DFT results

* O vacancy–NH complex near the amorphous SiO2/amorphous InGaZnO4 interface (model 2), z = 2.3 Å into amorphous InGaZnO4, with z = 0 at interface 1: HISS (remark: one site in one model; a metastable level in HSE06; the passivant doesn't stay bonded at the defect; includes a wider rearrangement of the stack; the same calculation in HSE06 missed its lab check) transition level above valence band of amorphous InGaZnO4 (+1/0) 1.42 eV